Calculated properties

## GeSSe, sheet
LAK results
valence band maximum below the vacuum level: 5.88 eV